Computed values

formula & space group & method & result \\
\hline
Cs4Re6(CN)4S9 & P-1 & r2SCAN+rVV10 & per-atom electron population of the occupied Cs(5p) states 6.0; Cs 5p-band center vs. VBM (occupied states) -8.27 eV; per-atom electron population of the occupied Re(5d) states 5.5; Re 5d-band center vs. VBM (occupied states) -3.65 eV; per-atom electron population of the occupied C(2p) states 2.6; C 2p-band center vs. VBM (occupied states) -4.75 eV \\
YCu8Ga4 & I4/mmm & r²SCAN & per-atom electron population of the occupied Ga(4p) states 2.8; barycentre of the filled part of the Ga 4p band referenced to the Fermi energy -3.99 eV \\